First-principles data

r²SCAN gives a neutral Cd vacancy in Ca$_{2}$Cd$_{15}$Al$_{2}$Si$_{6}$O$_{32}$ [P$\bar{1}$] a change of the net moment by a vacancy of 1.96 μB.
r2SCAN+rVV10 predicts that Na2GaAlO4 [Pc] has a net moment of 0.00 μB per atom.